Calculated properties

Hf2Mn3Ni (P63/mmc) / GGA-PBE / net magnetization 0.00 Bohr magnetons per atom
HfZrO₄ (No. 7), external pressure of 8 GPa / GGA-PBE / volume per atom 11.2 Å³/atom
MoTiS4, sheet / PW91 / electronic density of states near the Fermi level (within about 0.2 eV) 0.541 states/eV per atom
Cd₃SiGe₂N₆ (No. 12) / r²SCAN / volume per atom 10.7 Å³/atom
ScB₂ (No. 191), using the YB₂ cell parameters / LDA / calculated energy gap 0.00 eV; vs measured: unstrained ScB2 (P6/mmm): band gap 0 eV (a metal, no gap)
AsCl3 (R-3), at 1 GPa / r2SCAN+D3(BJ) / harmonic average of the effective mass of holes over crystal directions 1.836 m0
Ta₄WVC₆ (No. 156), under biaxial strain of -3.6% in the (0001) plane / GGA-PBE / cell length a 3.016 angstrom / unit-cell edge length c 15.65 angstrom / density 13.88 g/cm^3 / mean nearest-neighbour distance 2.164 angstrom / shortest V nearest-neighbour distance 2.105 angstrom / longest V bond length in the first coordination shell 2.105 angstrom
Lu3Mn3Ga2Si (P-6), spins ferromagnetic / PW91 / calculated energy gap 0.00 eV